compound & case & functional & remark & IR intensity per cell from the dynamic dipole normal to the surface [km/mol] \\
\hline
amorphous SiO$_{2}$ surface carrying 4.1 × 10¹⁴ OH/cm² & band of the skeletal bend at N bonded to two C and Hf (mixed with the skeletal bend at Hf bonded to five C, two N and O; one mode per cell) at the reacting site before the step O-H* + O-Hf(C5H5)(NMe2)2* → (O)2Hf(C5H5)(NMe2)* + HNMe2 (earlier: HfCp(NMe2)3 binds at O-H and loses NMe2 as HNMe2), 1.5 nm² cell & rev-vdW-DF2 & not checked against measurements; one small patch, and a learned potential made the glass; less sure, as it couples to atoms that were held & 2.9 \\